At the DFT-r2SCAN level, Co on Al's site in wurtzite AlN [P63mc] shows an on-site magnetic moment of Co in the -2 charge state, integrated over the PAW sphere of 1.85 Bohr magnetons.

At the DFT-r2SCAN level, a Co-for-Zr substitution (CoZr) in HfZrO<sub>4</sub> [Cmmm] shows an on-site magnetic moment of Co in the +1 charge state, integrated over the PAW sphere of 1.33 Bohr magnetons, an on-site magnetic moment of Co in the 0 charge state, integrated over the PAW sphere of 0.95 Bohr magnetons, an on-site magnetic moment of Co in the -2 charge state, integrated over the PAW sphere of 2.71 Bohr magnetons and an on-site magnetic moment of Co in the -3 charge state, integrated over the PAW sphere of 2.05 Bohr magnetons.

According to DFT-r2SCAN, a Co interstitial defect (Co<sub>i</sub>) in monoclinic ZrO<sub>2</sub> [P2<sub>1</sub>/c] (remark: a lower state may be missing) has an on-site magnetic moment of Co in the +3 charge state, integrated over the PAW sphere of 1.77 Bohr magnetons, an on-site magnetic moment of Co in the +2 charge state, integrated over the PAW sphere of 1.01 Bohr magnetons and an on-site magnetic moment of Co in the 0 charge state, integrated over the PAW sphere of 1.31 Bohr magnetons.

According to DFT-r2SCAN, a Co interstitial defect (Co<sub>i</sub>) in 4H-SiC (remark: a lower state may be missing) has an on-site magnetic moment of Co in the +1 charge state, integrated over the PAW sphere of 1.59 Bohr magnetons and an on-site magnetic moment of Co in the 0 charge state, integrated over the PAW sphere of 0.72 Bohr magnetons.